When the formation of SiH2Br* and an adsorbed hydrogen atom from SiH3Br* on silicon-terminated C49-type TiSi2(021) (Miller indices for a < c < b) is calculated with rev-vdW-DF2 (remark: the saddle has no imaginary mode on a rigid slab), the length of the breaking Si-H bond in the transition state is 1.70 angstrom, the q_Bader(ads) at the TS is -0.39 e and the ZPE(TS) − ZPE(reactant state) is -0.05 eV.